Computed values

| crystal | case | method | remark | Bader charge on C at the site of attack [e] | Bader charge of the double bond's other C [e] | Bader charge on the F atom of the molecule [e] | transferred-H Bader charge [e] |
|---|---|---|---|---|---|---|---|
| a-C:H with 36 at.% H (modeled as C96H54) | reaction C=C + HF → C(F)-CH of one molecule with one C=C bond, at one 1.37 Å bond picked for a low product, with the attacked C bonded to 1 H and 2 C, and the double bond's other C to 3 C at angles of 108° and 127° to the bond, with the molecule beside it, before it reacts | r²SCAN+rVV10 | the glass is a bond-switching model | -0.10 | 0.04 | -0.78 | 0.73 |